According to r2SCAN+rVV10, niobium-site scandium (Sc_Nb) in palmierite-type Nb2Ba3O8 (1 in 4) has a total spin moment per cell of 2 μB and a highest spin moment of any atom of 0.548 μB.